Simulation summary

low-density a-InGaZnO4 (ρ = 5.53 g/cm³), O atom (bonded to 1 Ga and 2 Zn; to 1 Ga and 3 Zn without the defect; 2.96 Å from the defect) at interstitial H (charge -1; as a hydroxyl; nearest metals Ga at 2.3 Å, Zn at 2.4 Å, Zn at 2.7 Å, Ga at 2.8 Å and In at 2.9 Å) | LAK on r2SCAN geometries (remark: such values missed their lab check; a learned potential made the glass; metals trap two of the electrons, and in HSE06 such forms are almost never as stable as charge +1) | ¹⁷O NMR quadrupolar coupling parameter C_Q 4.26 MHz